{"compound": "Ag3Te", "space_group": "No. 194", "system": "(0001)-oriented surface, 7.1 Å thick layer", "method": "mBEEF", "workfunction [eV]": 4.21}
{"compound": "Ru2Y4Mg3", "space_group": "No. 10", "system": "(110)-oriented surface, 13.6 Å thick layer", "method": "SG4", "workfunction [eV]": 3.12}
{"compound": "ZnRhRuV", "space_group": "No. 216", "system": "(110)-oriented surface, 8.4 Å thick layer", "method": "DFT (r2SCAN)", "workfunction [eV]": 4.75}
{"compound": "Ti4FeZn", "space_group": "P4/mmm", "system": "(110) surface, 4.2 Å film", "method": "DFT (LDA)", "workfunction [eV]": 3.55}
{"compound": "Ni3Si4", "space_group": "No. 12", "system": "(010)-oriented surface, 9.0 Å thick layer", "method": "DFT (LDA)", "workfunction [eV]": 5.14}
{"compound": "MgPtCuIn", "space_group": "F-43m", "system": "(110) surface, 11.2 Å film", "method": "HSEsol", "workfunction [eV]": 4.27}
{"compound": "ZnCoRhMn", "space_group": "No. 216", "system": "(110)-oriented surface, 8.2 Å thick layer", "method": "hybrid DFT (HSE06)", "remark": "doubtful", "workfunction [eV]": 4.29}
{"compound": "Nb6WPt", "space_group": "I4/mmm", "system": "(100) surface, 6.9 Å film", "method": "hybrid DFT (HSE06)", "workfunction [eV]": 4.44}
{"compound": "TaHf4N4", "space_group": "No. 87", "system": "(001)-oriented surface, 6.8 Å thick layer", "method": "DFT (r2SCAN)", "workfunction [eV]": 3.04}
{"compound": "AlNiRuNb", "space_group": "No. 216", "system": "(110)-oriented surface, 6.4 Å thick layer", "method": "BLYP", "workfunction [eV]": 3.69}
{"compound": "EuGa4", "space_group": "I4/mmm", "system": "(100) surface, 6.5 Å film", "method": "DFT (r2SCAN)", "workfunction [eV]": 4.06}
{"compound": "GaCuTi4N2", "space_group": "No. 187", "system": "(11-20)-oriented surface, 4.4 Å thick layer", "method": "DFT (PBEsol)", "workfunction [eV]": 3.53}
{"compound": "Al3RhSc3Si2", "space_group": "No. 189", "system": "(10-10)-oriented surface, 22.8 Å thick layer", "method": "vdW-DF3-opt2", "workfunction [eV]": 3.68}
{"compound": "YPdBC", "space_group": "P4/nmm", "system": "(100) surface, 11.1 Å film", "method": "DFT (PBEsol)", "workfunction [eV]": 3.73}
{"compound": "BaIrPdIn2", "space_group": "P4/nmm", "system": "(100) surface, 7.0 Å film", "method": "DFT (r2SCAN)", "workfunction [eV]": 3.62}
{"compound": "LaZnSi", "space_group": "I41md", "system": "(110) surface, 4.5 Å film", "method": "DFT (r2SCAN)", "workfunction [eV]": 3.10}
{"compound": "NiSe (nickel(II) selenide)", "space_group": "No. 136", "system": "(001)-oriented surface, 10.7 Å thick layer", "method": "DFT (LDA)", "workfunction [eV]": 5.19}
{"compound": "BiNiLa", "space_group": "No. 216", "system": "(110)-oriented surface, 11.7 Å thick layer", "method": "BLYP", "workfunction [eV]": 3.13}
{"compound": "YMg2As2", "system": "(11-20) thin film, ~11 Å thick, indexed on the ordered crystal's axes, outermost Mg replaced by In", "method": "TASK", "workfunction [eV]": 3.16}
{"compound": "Sn5GaMg4", "space_group": "No. 123", "system": "(110)-oriented surface, 7.1 Å thick layer", "method": "DFT (r2SCAN)", "workfunction [eV]": 4.03}
{"compound": "BaNiSb", "space_group": "P213", "system": "(001) surface, 13.6 Å film", "method": "HSEsol", "workfunction [eV]": 3.24}
{"compound": "In2RhBa", "system": "(001) thin film, around 8 Å in thickness", "method": "SCAN+rVV10", "workfunction [eV]": 3.72}
{"compound": "IrB (iridium monoboride)", "space_group": "No. 187", "system": "(11-20)-oriented surface, 13.6 Å thick layer", "method": "DFT (r2SCAN)", "workfunction [eV]": 5.41}
{"compound": "InAu2Ni", "system": "(100) thin film, thickness ≈ 8 Å, indexed as {110} in the underlying tetragonal cell, Ag substituted for the outermost In", "method": "DFT (r2SCAN)", "workfunction [eV]": 4.73}